r²SCAN predicts that BaGe3 (I4/mmm) has a density of electronic states g(E) within roughly 0.4 eV on either side of the Fermi level of 0.377 states/eV per atom.
GGA-PBEsol predicts that the (100) surface plane of Ru5VTa2 (Pbam) (t_film = 10.7 Å) has an electron work function of 4.19 eV.
PET-MAD-S 1.6+D3(BJ) (machine-learned potential) predicts that the (010) surface plane of GaAuS2 (Cc) (t_film = 16.8 Å) has a γ_surf of 0.51 J/m2.
GGA-PBEsol predicts that a neutral S vacancy (site 5 of 5) in W2Sn2S7Se (Cm) (36-atom cell, from the pure elements) has an E_form of 1.43 eV.
HSE predicts that the (10-11) surface plane of Mo4W8V (R-3m) (t_film = 3.8 Å) has a computed bandgap of 0.00 eV.
LDA predicts that a (001)-cut slab of Ni4Pt5 (film thickness ~8 Å, {210}-oriented with respect to the parent cubic axes, Cu in place of the outermost Ni) has a net spin moment of 0.23 Bohr magnetons per atom.
GGA-PBEsol predicts that CoIrMnGe (F-43m) has a second-order elastic constant C44 of 110.6 GPa, a largest on-site spin moment of 3.292 Bohr magnetons and an isotropic Poisson ratio (VRH) of 0.356.
SCAN+rVV10 predicts that a lead-on-aluminum substitution in AlCu2S3 (Cc) (1 of 6 replaced) has a density of electronic states g(E) within roughly 0.4 eV on either side of the Fermi level of 0.475 states/eV per atom.